Relaxed structures from a DFT study of these cases:
- solid Ir(C9H15O2)3 (C9H15O2 has SMILES CCCCC(C(C)=O)=C(C)[O-]); molecular crystal, hypothetical packing copied from the Co analogue
- gaseous Ir(C9H15O2)3 (C9H15O2 has SMILES CCCCC(C(C)=O)=C(C)[O-]); hypothetical packing copied from the Co analogue

They can include metastable forms, forms that only their symmetry keeps from distorting, and reference structures, such as a clean host or a free molecule. Many lattices were held, and may come from another functional.

The crystal (Ir(C9H15O2)3), relaxed in rev-vdW-DF2 with the lattice free:
{"group": "P-1", "cell": {"a": 7.8, "b": 11.875, "c": 15.352, "alpha": 81.86, "beta": 77.18, "gamma": 78.14}, "sites": [["C", "2i", 0.0181, 0.2917, 0.5278], ["C", "2i", 0.0207, 0.8547, 0.7805], ["C", "2i", 0.0268, 0.4998, 0.7959], ["C", "2i", 0.0472, 0.158, 0.1259], ["C", "2i", 0.0762, 0.6415, 0.5464], ["C", "2i", 0.0778, 0.7729, 0.9336], ["C", "2i", 0.1013, 0.4572, 0.12], ["C", "2i", 0.1242, 0.1372, 0.7655], ["C", "2i", 0.1727, 0.3981, 0.816], ["C", "2i", 0.1885, 0.844, 0.9678], ["C", "2i", 0.2099, 0.8004, 0.7425], ["C", "2i", 0.2225, 0.111, 0.0829], ["C", "2i", 0.2235, 0.2604, 0.4983], ["C", "2i", 0.2544, 0.0107, 0.5401], ["C", "2i", 0.2762, 0.1243, 0.982], ["C", "2i", 0.2799, 0.6185, 0.5181], ["C", "2i", 0.2804, 0.3441, 0.7306], ["C", "2i", 0.2811, 0.0636, 0.444], ["C", "2i", 0.2816, 0.1837, 0.4215], ["C", "2i", 0.3051, 0.7707, 0.0308], ["C", "2i", 0.3229, 0.128, 0.7568], ["C", "2i", 0.3284, 0.2366, 0.333], ["C", "2i", 0.352, 0.6622, 0.2565], ["C", "2i", 0.3569, 0.3604, 0.3162], ["C", "2i", 0.4017, 0.2278, 0.7444], ["C", "2i", 0.4169, 0.7741, 0.2542], ["C", "2i", 0.4533, 0.6809, 0.9837], ["H", "2i", 0.0004, 0.7274, 0.992], ["H", "2i", 0.0135, 0.6566, 0.4141], ["H", "2i", 0.0279, 0.4379, 0.0719], ["H", "2i", 0.0296, 0.558, 0.5679], ["H", "2i", 0.0368, 0.691, 0.6058], ["H", "2i", 0.0381, 0.788, 0.4477], ["H", "2i", 0.0455, 0.2098, 0.8023], ["H", "2i", 0.0496, 0.5272, 0.2478], ["H", "2i", 0.0837, 0.0566, 0.8005], ["H", "2i", 0.0873, 0.1487, 0.6991], ["H", "2i", 0.0887, 0.5714, 0.7557], ["H", "2i", 0.0973, 0.9145, 0.0037], ["H", "2i", 0.1101, 0.3318, 0.8631], ["H", "2i", 0.1137, 0.0311, 0.5751], ["H", "2i", 0.1693, 0.7036, 0.8971], ["H", "2i", 0.1712, 0.1105, 0.9495], ["H", "2i", 0.1809, 0.5233, 0.0855], ["H", "2i", 0.1847, 0.3342, 0.6901], ["H", "2i", 0.1942, 0.3778, 0.1364], ["H", "2i", 0.2141, 0.6819, 0.2456], ["H", "2i", 0.2188, 0.7272, 0.0871], ["H", "2i", 0.2319, 0.7058, 0.7594], ["H", "2i", 0.2326, 0.421, 0.3382], ["H", "2i", 0.2358, 0.819, 0.6692], ["H", "2i", 0.2625, 0.4261, 0.852], ["H", "2i", 0.2738, 0.8864, 0.9105], ["H", "2i", 0.2776, 0.3411, 0.4795], ["H", "2i", 0.2807, 0.2178, 0.5568], ["H", "2i", 0.2904, 0.9164, 0.5396], ["H", "2i", 0.302, 0.2126, 0.9585], ["H", "2i", 0.3072, 0.8341, 0.7691], ["H", "2i", 0.3253, 0.5605, 0.4641], ["H", "2i", 0.3315, 0.6995, 0.4932], ["H", "2i", 0.3374, 0.0394, 0.5791], ["H", "2i", 0.3432, 0.5762, 0.5747], ["H", "2i", 0.3535, 0.6114, 0.3222], ["H", "2i", 0.3587, 0.4069, 0.6887], ["H", "2i", 0.3641, 0.8284, 0.0613], ["H", "2i", 0.399, 0.0628, 0.9599], ["H", "2i", 0.3997, 0.6143, 0.9599], ["H", "2i", 0.4043, 0.3809, 0.2438], ["H", "2i", 0.4362, 0.6079, 0.2049], ["H", "2i", 0.4566, 0.3739, 0.3527], ["H", "2i", 0.4568, 0.3652, 0.9713], ["H", "2i", 0.4654, 0.2771, 0.0752], ["Ir", "2i", 0.3272, 0.0261, 0.2556], ["O", "2i", 0.0627, 0.0871, 0.2807], ["O", "2i", 0.291, 0.8639, 0.251], ["O", "2i", 0.3059, 0.9864, 0.3884], ["O", "2i", 0.3531, 0.0572, 0.1213], ["O", "2i", 0.357, 0.1894, 0.2585], ["O", "2i", 0.4054, 0.0216, 0.7627]]}

A free molecule (27 C, 45 H, 1 Ir and 6 O atoms), relaxed in rev-vdW-DF2:
79
pbc="F F F"
H 3.442 -1.007 -2.534
H 2.297 -0.286 -3.683
H 1.94 -1.88 -2.946
H 0.924 3.589 0.905
H 1.56 3.87 -0.746
H 2.644 3.287 0.533
H 3.319 -1.661 2.839
H 2.659 -1.659 4.504
H 3.347 -0.172 3.824
H -1.813 1.493 4.731
H -2.055 -0.203 5.187
H -2.97 0.491 3.811
H -4.65 -0.132 -1.438
H -3.807 -0.707 -2.89
H -3.322 0.841 -2.13
H -1.238 -4.822 0.919
H -2.228 -5.022 -0.56
H -3.007 -4.585 0.974
H 3.046 5.278 -3.124
H 4.434 4.28 -2.636
H 4.466 5.141 -4.186
H 1.369 4.383 3.707
H 3.134 4.266 3.52
H 2.419 4.411 5.142
H -4.049 -4.206 -5.477
H -5.186 -5.546 -5.203
H -3.493 -5.693 -4.679
H 3.391 2.628 -1.488
H 3.653 1.226 -2.497
H -0.005 0.224 5.876
H 1.69 -0.032 5.52
H -4.248 -3.828 -0.735
H -4.785 -2.366 -1.526
H 3.962 2.69 -4.545
H 2.639 3.725 -5.089
H 2.058 2.01 3.231
H 3.123 2.024 4.649
H -5.572 -3.728 -3.51
H -5.019 -5.204 -2.717
H 1.416 3.292 -2.922
H 1.658 1.854 -3.907
H 1.168 2.337 6.154
H 0.095 2.483 4.756
H -2.672 -4.291 -2.655
H -3.218 -2.821 -3.451
O 0.848 -1.084 -1.014
O 0.373 1.312 0.636
O 1.333 -1.061 1.745
O -1.413 -0.145 2.166
O -1.749 -0.05 -0.617
O -0.834 -2.511 0.692
C 1.643 -0.251 -1.603
C 1.261 1.783 -0.179
C 1.419 -0.713 2.988
C -0.934 0.062 3.35
C -2.654 -0.87 -1.047
C -1.879 -2.969 0.083
C 1.886 1.1 -1.25
C 0.411 -0.099 3.771
C -2.768 -2.249 -0.751
C 2.37 -0.887 -2.765
C 1.616 3.219 0.139
C 2.764 -1.072 3.579
C -2.004 0.487 4.329
C -3.666 -0.181 -1.934
C -2.101 -4.438 0.363
C 3.816 4.582 -3.495
C 2.285 3.955 4.147
C -4.341 -4.995 -4.765
C 2.862 1.89 -2.11
C 0.78 0.455 5.138
C -3.907 -3.019 -1.401
C 3.173 3.379 -4.188
C 2.18 2.434 4.244
C -4.701 -4.399 -3.404
C 2.195 2.603 -3.299
C 1.01 1.981 5.119
C -3.547 -3.625 -2.767
Ir -0.246 -0.595 0.595

A free molecule (27 C, 45 H, 1 Ir and 6 O atoms), relaxed in rev-vdW-DF2:
79
pbc="F F F"
H 4.481 0.795 0.739
H 4.46 -0.973 0.585
H 3.605 -0.184 1.947
H 0.578 0.058 -4.097
H 2.161 -0.775 -4.022
H 2.094 0.998 -4.01
H 0.524 4.571 0.073
H -1.075 5.086 0.677
H -0.747 5.115 -1.066
H -4.538 1.779 -2.074
H -4.986 1.63 -0.363
H -4.447 0.185 -1.264
H -1.853 -4.278 0.867
H -0.247 -4.453 1.601
H -0.395 -4.04 -0.136
H -1.552 0.952 4.281
H -1.145 -0.65 4.969
H -2.771 -0.354 4.323
H 6.036 -3.918 -2.213
H 5.236 -3.857 -3.798
H 6.969 -3.48 -3.663
H -4.265 4.99 -5.022
H -2.959 6.139 -4.662
H -4.651 6.685 -4.643
H 1.307 -5.322 5.578
H 0.267 -5.599 6.994
H 1.013 -4.006 6.735
H 3.962 0.301 -2.974
H 4.743 0.236 -1.414
H -4.287 3.722 -0.78
H -3.003 4.854 -0.434
H -2.299 -2.539 4.189
H -1.999 -3.828 3.05
H 5.641 -1.358 -3.899
H 6.434 -1.419 -2.323
H -3.819 6.366 -2.291
H -5.117 5.225 -2.648
H -1.141 -5.294 4.932
H -1.435 -3.988 6.082
H 3.5 -2.179 -2.853
H 4.289 -2.244 -1.282
H -3.409 3.435 -3.131
H -2.114 4.573 -2.781
H 0.152 -2.506 4.804
H 0.451 -3.808 3.659
O 1.541 0.136 0.854
O 0.222 0.224 -1.774
O -0.082 2.293 0.125
O -2.239 0.385 -0.464
O -0.467 -1.699 0.128
O -0.955 0.472 2.053
C 2.575 0.004 0.089
C 1.451 0.092 -2.153
C -1.011 3.121 -0.225
C -2.856 1.494 -0.719
C -0.821 -2.398 1.157
C -1.25 -0.546 2.795
C 2.596 -0.023 -1.326
C -2.331 2.806 -0.628
C -1.198 -1.914 2.433
C 3.858 -0.102 0.883
C 1.582 0.087 -3.659
C -0.552 4.559 -0.137
C -4.29 1.262 -1.136
C -0.825 -3.881 0.86
C -1.702 -0.129 4.176
C 5.994 -3.366 -3.166
C -3.985 5.847 -4.388
C 0.543 -4.862 6.225
C 3.94 -0.228 -2.008
C -3.24 3.958 -1.03
C -1.533 -2.94 3.505
C 5.646 -1.897 -2.934
C -4.074 5.484 -2.907
C -0.67 -4.416 5.409
C 4.294 -1.705 -2.247
C -3.159 4.323 -2.521
C -0.319 -3.389 4.333
Ir -0.332 0.303 0.153
